Computed values

Formula & Case & Theory & Remark & Energy relative to 0.667 anatase TiO2 + 0.333 rutile SnO2 [meV per formula unit] \\
\hline
a (001) superlattice of anatase TiO2 and SnO2 & 2 and 1 cation planes in turn, stress-free & DFT-PBEsol & not checked against measurements & 152.7 \\